{"compound": "Ti3ZnC2 MAX phase", "system": "neutral titanium vacancy defect (Vac_Ti) (6-fold site), 48-atom cell", "method": "SOGGA", "density of states N(E) averaged over approximately EF ± 0.4 eV [states/eV per atom]": 0.589}
{"compound": "Sr2Rh5Zn5", "space_group": "Pmmm", "system": "neutral Rh vacancy (next to 3 Rh and 5 Zn), 24-atom cell", "method": "DFT-r2SCAN", "density of states N(E) averaged over approximately EF ± 0.4 eV [states/eV per atom]": 0.523}
{"compound": "tetragonal intermetallic NbPd12Sn3", "space_group": "P4/mmm", "system": "neutral tin-on-palladium antisite defect (Sn_Pd) (site 2 of 5), 32-atom cell", "method": "DFT-r2SCAN", "density of states N(E) averaged over approximately EF ± 0.4 eV [states/eV per atom]": 0.454}
{"compound": "Mg2Au", "space_group": "Pnma", "method": "DFT-PBEsol", "density of states N(E) averaged over approximately EF ± 0.4 eV [states/eV per atom]": 0.333}
{"compound": "orthorhombic SnSb3 (tin antimonide)", "space_group": "Pmm2", "method": "r²SCAN+SOC", "density of states N(E) averaged over approximately EF ± 0.4 eV [states/eV per atom]": 0.411}
{"compound": "Zr2InGa2", "space_group": "P4/mbm", "system": "Ge substituting for Ga, 1 in 12", "method": "DFT-HSE06", "density of states N(E) averaged over approximately EF ± 0.4 eV [states/eV per atom]": 0.392}
{"compound": "Ga6N2PAs3", "space_group": "P1", "system": "O substituting for N (site 2 of 2), 1 in 4", "method": "DFT-PBEsol", "density of states N(E) averaged over approximately EF ± 0.4 eV [states/eV per atom]": 0.117}
{"compound": "TiAl3-type Pd3In", "space_group": "I4/mmm", "system": "Ag substituting for Pd (site 1 of 2), 1 in 24", "method": "DFT-HSE06", "density of states N(E) averaged over approximately EF ± 0.4 eV [states/eV per atom]": 0.268}